Calculated properties

Cu2 O1 Ti4(100) surface [#227], half a layer of Ti2O2 termination above 2 Cu by DFT-r2SCAN → azimuthally averaged tensile surface stress 2.1 N/m